Formula  Space group  System  Functional  Remark  ΔE_sub [eV]
MgLa2CBi  P4/mmm, #123  Cd_Mg, 1 in 6  r2SCAN+SOC  doubtful: it includes the strain energy of another functional's geometry  0.35